amorphous InGaZnO4 (cooled at 270 K/ps), O atom (bonded to 3 Ga; 2.78 Å from the defect) at an O vacancy holding one H (charge +1; as H on metal; the missing O was bonded to 1 In, 1 Ga and 2 Zn; nearest metals Ga at 1.9 Å, In at 2.2 Å, Zn at 2.3 Å, Zn at 2.5 Å and Zn at 3.6 Å) by LAK on r2SCAN geometries (remark: such values missed their lab check; a learned potential made the glass; includes a lasting rearrangement of the glass) -> nuclear quadrupole coupling constant C_Q of ¹⁷O 4.67 MHz
gas-phase reaction TaCl4(OiPr) → TaCl4(OH) + propene by CCSD(T)//PBE0-D3(BJ) (remark: not checked against measurements) -> ΔH‡ (298 K), one step 156.0 kJ mol⁻¹
H_O (one H on an O site) in amorphous In-Ga-Zn oxide with In:Ga:Zn = 2:1:1, per-site values, averaged by HSE06 + transition-state theory with r2SCAN prefactors (remark: a learned potential made the glass; not checked against measurements) -> order of magnitude (log10) of the per-second rate of the lowest-barrier hop from H on metal to hydroxyl at 100 °C, charge +1 -2.5, order of magnitude (log10) of the per-second rate of the lowest-barrier hop from H on metal to hydroxyl at 250 °C, charge +1 2.0, order of magnitude (log10) of the per-second rate of the lowest-barrier hop from H on metal to hydroxyl at 400 °C, charge +1 4.5
gas-phase dissociation MoO2Cl(NEt2)⁻ → MoOCl(NEt2) + O⁻ by ωB97M-V//ωB97X-D3(BJ) (remark: not checked against measurements; a ground state's spin is unsure) -> dissociation energy at 0 K 6.59 eV
amorphous mixed oxide of indium, gallium and zinc in the atomic proportions 10:1:1, O atom (bonded to 1 In, 1 Ga and 1 Zn; 3.46 Å from the defect) at interstitial H (charge -1; as H on metal; nearest metals In at 2.0 Å, In at 2.0 Å, In at 2.5 Å, In at 3.0 Å and Zn at 3.1 Å) by HSE06 on r2SCAN geometries (remark: such values missed their lab check; a learned potential made the glass; usually not the lowest form at this charge) -> nuclear quadrupole coupling constant C_Q of ¹⁷O 5.79 MHz
NCO⁻ + Ga(NCO) fragmentation channel in DEA to gaseous Ga(NCO)2 by B2GP-PLYP-D3(BJ)//ωB97X-D3(BJ) (remark: not checked against measurements) -> 0 K thermochemical threshold energy -1.42 eV
gold (Fm-3m), free-standing [111] NW (diameter 0.47 nm), 7 atoms per unit cell by PBEsol + non-self-consistent spin-orbit coupling on rescaled r2SCAN geometries -> N(E_F) 0.693 states/(eV atom)
wurtzite-type GaN(0001) capacitor with N-terminated HfN(111) electrodes at zero bias, film: 8 cation layers, single domain, electrodes: cubic (B1) HfN strained to film, interfaces: abrupt by RPBE on r2SCAN+rVV10 geometries (remark: the same calculation in HSE06 missed its lab check; an electrode reconstructed; sensitive to the k-mesh; a band edge is near the Fermi level in r2SCAN+rVV10, so carriers may spill into the film; in GaN, electron barriers came out too high and hole barriers too low) -> electron injection barrier at the electrode from which the polarization points away 0.01 eV, electron Schottky barrier height with polarization pointing toward the interface 0.35 eV, hole barrier Φ_h at the interface with negative bound polarization charge 1.99 eV, depth of the valence-band maximum below the electrode Fermi level (P toward the interface) 1.65 eV
surface reaction CHCO_ads → CH_ads + CO_ads over Mo(110) by r2SCAN+rVV10//rev-vdW-DF2 (remark: not checked against measurements) -> ΔE_r (each adsorbed species calculated separately) -0.32 eV
F⁻-mediated splitting of Si(OH)3-OSi(OH)3 (SiO2 model cluster) at its Si–O bond under aqueous conditions, with 3 extra explicit water molecules and 1 M etchant, via an associative route by ωB97M-V/SMD//B3LYP-D4 (remark: this method missed its lab check) -> free energy of the pre-reaction complex with respect to the isolated reactants at 25 °C -4.4 kJ mol⁻¹, G(TS1) − G(separated reactants) for Si–F formation at 25 °C 22.0 kJ mol⁻¹, Gibbs free energy of the intermediate (adduct) relative to the separated reactants at 25 °C 8.9 kJ mol⁻¹, Gibbs free energy of TS2 (Si–O bond cleavage) relative to the separated reactants at 25 °C 49.9 kJ mol⁻¹, ΔG_PC relative to isolated reactants (T = 25 °C) 23.1 kJ mol⁻¹
one Y atom on free-standing monolayer h-BN with a six-atom hole (one ring) whose 6 rim atoms each carry one H by HSE06+rVV10 on r2SCAN+rVV10 geometries (remark: not checked against measurements; assumes that the spin changes freely) -> through-sheet diffusion barrier from where the atom lands 0.76 eV
N on O's site in amorphous Ga2O3, at an O site originally bonded to Ga at 1.86 Å, Ga at 1.94 Å, Ga at 2.05 Å, Ga at 2.08 Å, Fermi level at the conduction band minimum, against ½N2 and ½O2 by HISS (remark: a learned potential made the glass; not checked against measurements, and a related check on crystals missed; one site in one model) -> formation energy in charge state +1 6.49 eV, formation energy in charge state -1 2.85 eV
bare Cu(111), reaction [C2H3O2]* + Ta(NMe2)5 → NMe2* + [C2H3O2]Ta(NMe2)4* (Ta(NMe2)5 = pentakis(dimethylamido)tantalum) at a full inhibitor layer of acetic acid (bound by AcOH → C2H3O2* + ½ H2; 6.7 per nm²), less one molecule per cell,, 1.48 nm² cell by rev-vdW-DF2//r2SCAN+rVV10 (remark: not checked against measurements; a product has no bond to the surface, and might desorb; a surface atom is drawn up, over an unknown barrier) -> E(adsorbed products) − E(separated reactants) -0.63 eV
gas-phase dissociation HfCl4(SMe2) → HfCl3(SMe2) + Cl by r2SCAN-D4//ωB97X-D3(BJ) (remark: not checked against measurements) -> bond dissociation energy (BDE) at 0 K 5.10 eV
rhodium metal (Fm-3m), hop of a single Nb impurity into an adjacent Rh vacancy, jump vector (0, 0.5, 0.5) in fractional coordinates, jump length 2.69 Å by LAK + a wind-force scattering model (remark: the same calculation in r2SCAN missed its lab check; its sign is often wrong in transition metals) -> K (= Z*_w·ρ, j ∥ jump direction, negative along the electron flow) 93 μΩ·cm
amorphous HfO2 bearing 6.7 OH groups per square nanometer, N atom (bonded to 2 N, and to Hf of the surface) of intact adsorbed benzotriazole, adsorbed at an areal density of 0.84/nm² by r2SCAN+rVV10 (remark: one small patch, and a learned potential made the glass) -> shortest N–N bond length 1.30 Å, maximum bond distance r_max(N–N) 1.33 Å, N–Hf(surf) bond length 2.59 Å, height along the surface normal, measured from the adsorbate-free slab's topmost heavy atom -1.2 Å
t-phase (P42/nmc) HfO2 with Al and Ge dopants on 12.5% and 6.25% of the cation sites and compensating vacancies on 3.12% of the O sublattice, zero stress, one Hf26Al4Ge2O62 special quasirandom structure (SQS) by r2SCAN+rVV10 (remark: the tetragonal cell is distorted, and is tetragonal only on average) -> mean atomic charge of Al from Bader analysis 2.59 e, mean atomic charge of Hf from Bader analysis 2.73 e, mean atomic charge of Ge from Bader analysis 2.53 e, mean atomic charge of O from Bader analysis -1.39 e
TiN(111) slab capped by a complete O plane in place of the next N plane, with one O–H bond per three capping O atoms, N atom (in C4H12N, which has no bond to the surface; bonded to 3 H and C; donating 2 H bonds to O) of reacted BuNH2 (turned into C4H12N (with H from the slab, with no bond to the surface)), adsorbed at an areal density of 1.08/nm² by r2SCAN ΔSCF on r2SCAN+rVV10 geometries (remark: its lab check passed, but had no case like this; an idealized termination; other products may be lower) -> initial-state N 1s chemical shift referenced to the substrate signal 2.69 eV
gaseous NiCl2(C2H4)⁺, doublet, rearranged, cation of: dichloro(ethylene)nickel by ωB97X-D3(BJ) -> Hirshfeld charge of the nickel atom 0.42 e, lowest net atomic charge on Cl from Hirshfeld population analysis -0.04 e, highest q_Hirshfeld among the Cl atoms 0.21 e, spin population (Hirshfeld) of the nickel atom 1.10, minimum Hirshfeld atomic spin population ρ_s(Cl) 0.00, maximum Hirshfeld net spin (α − β) at any one chlorine centre 0.14
F/diamond(100), coverage 2.0 F nm⁻², adsorbed on the clean 2×1 reconstruction with symmetric dimers, removal of one surface atom as CF2(g), lateral cell area of 1.01 nm² by rev-vdW-DF2//r2SCAN+rVV10 (remark: not checked against measurements; an upper bound; its electronic state is in doubt; r2SCAN+rVV10's magnetism here may be an artefact) -> energy of removal at the most favourable site found, using surface ligands where any are needed 8.34 eV
host-network oxygen near the interface of a-InGaZnO4 covered by a-Al2O3, 1.4 Å into the amorphous Al2O3 from interface 2, total charge +1, reaction: among the atoms of O-H, a step that breaks In-O, In-O, In-O, Zn-O, O-Al, O-H, Al-O and Al-O and forms In-O, In-O, In-O, O-Al, O-Al and O-H by r²SCAN (remark: one path at one site in one model; a more direct path may be much lower; may include a change elsewhere in the stack; an end point may not be fully relaxed; not checked against measurements) -> ΔE‡ (forward) 1.90 eV
dissociation of AlH(N(CH3)3)* into Al(N(CH3)3)* and H* on Al/Co-terminated CoAl(110) by optB88-vdW//rev-vdW-DF2 (remark: this method puts whole depositions too far uphill) -> ΔE_r (each adsorbed species calculated separately) -0.22 eV
single Pd atom adsorbed on Ni(111) by RPBE -> closest Ni separation at the diffusion saddle point (lowest-barrier hop) 2.43 Å, transition-state height above the clean surface's topmost atom, for the lowest-barrier hop 1.99 Å, Bader charge at the saddle point of the lowest-barrier hop -0.14 e, absolute Hirshfeld spin moment of the adatom at the saddle point of the easiest hop 0.21 μ_B
a free-standing (110) film of 8 cation layers cut from cubic (fluorite, Fm-3m) CeO2, with 2 × (O replaced by 2 F) on each face per 42 Å² cell by r2SCAN+rVV10 (remark: not checked against measurements) -> average bond distance of surface fluorine coordinated by 1 cation 2.02 Å, mean QTAIM charge of surface fluorine bonded to 1 cation -0.61 e, avg. bond length of surface F (CN = 3) 2.43 Å, mean Bader charge q_B of μ_3-F at the surface -0.76 e, avg. bond length of surface O (CN = 3) 2.23 Å, mean Bader charge q_B of μ_3-O at the surface -1.11 e
bare (0001) face of cobalt, reaction Mo(C6H6)2 → Mo(C6H6)* + C6H6*, surface cell area 0.84 nm², p = 10 Pa by transition-state theory on r2SCAN+rVV10 (remark: this method missed its lab check on sticking probabilities; a higher saddle may lie on the way; crowded by its periodic images; the adsorbed molecule has a nearly broken bond; the saddle covers only part of the step; with estimated vibrations) -> log10 A (s⁻¹), reaction from the adsorbed state, 250 °C 12.8, log10 of the rate constant from the adsorbed state in s⁻¹ at 250 °C 5.5
an adlayer of Me-amd on Ru(0001), 1.59 nm² cell, Me-amd: N,N'-dimethylacetamidinate by rev-vdW-DF2 -> work function of the adsorbate-covered surface at 0.6 per nm² 4.25 eV, adsorbate Bader charge, averaged over the adlayer, at 0.6 adsorbates/nm² -0.32 e, work function of the adsorbate-covered surface at 1.3 per nm² 3.50 eV, adsorbate Bader charge, averaged over the adlayer, at 1.3 adsorbates/nm² -0.38 e, work function of the adsorbate-covered surface at 1.9 per nm² 3.10 eV, adsorbate Bader charge, averaged over the adlayer, at 1.9 adsorbates/nm² -0.43 e
reaction in which peracetic acid oxidizes the Ge–Si bond of the SiGe model cluster GeH3–SiH3 in water, microsolvated by 3 additional waters, 1 mol/L etchant, concerted oxidation by PBE0-D3(BJ)/SMD//B3LYP-D4 (remark: this method missed its lab check; the change with temperature is unreliable; ωB97M-V's barriers for Ge and SiGe are far above those from measured etch rates) -> log10 of the reaction rate per bond in 1/s from the Eyring equation at 80 °C with 1 M etchant -3.3
H2S/fluorinated rutile-TiO2(110) (F_t 5.2 nm⁻², F_br 5.2 nm⁻²), intact molecule, surface coverage 0.87 nm^-2 by RPBE-D3//r2SCAN+rVV10 (remark: not checked against measurements; the gap nearly closes, so it's sensitive to the cell and method; depends on the slab's thickness; the surface is metastable, as it has a lower form) -> adsorption energy E_ads (negative = exothermic) -0.23 eV
gaseous Mo(O)H2, name: dihydridooxomolybdenum by ωB97M-V//ωB97X-D3(BJ) -> Mo 4d character of the vertically ionized orbital 60 %, Mo 5s character of the vertically ionized orbital 23 %, H 1s character of the vertically ionized orbital 10 %, O 2p character of the vertically ionized orbital 4 %, root-mean-square radius of the orbital emptied on vertical ionisation 1.4 Å
the gas-phase reaction Al(CH3CH(CH2)CH3)2(hfac) → Al(CH3CH(CH2)CH3)(hfac) + CH3CH(CH2)CH3, hfac: hexafluoroacetylacetonate by ωB97M(2)//PBE0-D3(BJ) (remark: not checked against measurements) -> molar reaction enthalpy at 298 K 245.0 kJ mol⁻¹
the gas-phase dissociative ionization e⁻ + ZrCpBr3 → ZrCpBr2⁺ + Br + 2 e⁻ by B2GP-PLYP-D3(BJ)//ωB97X-D3(BJ) (remark: not checked against measurements) -> 0 K thermochemical threshold energy 10.96 eV
the reaction SiBrI* → SiBr* + I* on Si-terminated TaSi2(10-12) by r2SCAN+rVV10//rev-vdW-DF2 (remark: not checked against measurements; the surface itself rearranges) -> ΔE_r (each adsorbed species calculated separately) -1.04 eV